In experiments on Cu2ZnGeSe4 (I-42m), the density is 5.52 g/cm³ (stannite, X-ray). When stannite Cu2ZnGeSe4 (space group I-42m) is calculated with r2SCAN+rVV10, the theoretical density is 5.62 g/cm^3, the energy relative to the most stable decomposition products is 9 meV/atom and the E_coh is 3.52 eV atom⁻¹. When the lanthanum rhodium silicide La2RhSi3 (space group P6/mmm) is calculated with DFT-r2SCAN, the theoretical density is 5.93 g/cm^3, the energy relative to the most stable decomposition products is -60 meV/atom, the E_coh is 5.54 eV atom⁻¹ and the DOS at the Fermi level is 0.35 per eV per atom. We ran DFT-r2SCAN on Ca3GaN3 (space group P21/c) and found that its theoretical density is 3.71 g/cm^3, its energy relative to the most stable decomposition products is 16 meV/atom and its E_coh is 4.30 eV atom⁻¹. We ran DFT-r2SCAN on the hafnium tantalum nitride HfTaN2 (space group Pbcm) and found that its theoretical density is 14.55 g/cm^3, its energy relative to the most stable decomposition products is 100 meV/atom, its E_coh is 7.52 eV atom⁻¹ and its DOS at the Fermi level is 0.28 per eV per atom. We ran DFT-r2SCAN on Bi2Si3O9 (space group P63/m) and found that its theoretical density is 5.56 g/cm^3, its energy relative to the most stable decomposition products is 3 meV/atom and its E_coh is 5.60 eV atom⁻¹. We ran DFT-r2SCAN on W3Re (space group Pm-3n) and found that its theoretical density is 19.45 g/cm^3, its energy relative to the most stable decomposition products is 36 meV/atom, its E_coh is 7.83 eV atom⁻¹ and its DOS at the Fermi level is 0.81 per eV per atom. As measured, Cr2O3 (R-3c) has a density of 5.22 g/cm³ (eskolaite) and a cohesive energy of 5.54 eV per atom (heats of formation). When eskolaite (Cr2O3) is calculated with DFT-r2SCAN, the theoretical density is 5.24 g/cm^3, the energy relative to the most stable decomposition products is -154 meV/atom and the E_coh is 5.53 eV atom⁻¹. We ran DFT-r2SCAN on the cesium strontium tantalum oxide Cs2SrTa2O7 (space group I4/mmm) and found that its theoretical density is 7.05 g/cm^3, its energy relative to the most stable decomposition products is -20 meV/atom and its E_coh is 6.21 eV atom⁻¹.